DFT results

amorphous HfO2 with 6.7 OH per nm², surface Hf atom (bonded to 6 O, and to Cl of the adsorbate; 3.2 Å below the adsorbate-free surface's top heavy atom) beside reacted SiCl4 (split into Cl3Si (on O) and Cl (on Hf)), coverage 0.84 per nm² by r²SCAN+rVV10 (remark: one small patch, and a learned potential made the glass; other products may be lower) => min. Hf-O bond distance 2.04 angstrom, largest bond length d(Hf–O) 2.44 angstrom, distance from surface Hf to the bonded Cl atom of the adsorbate 2.59 angstrom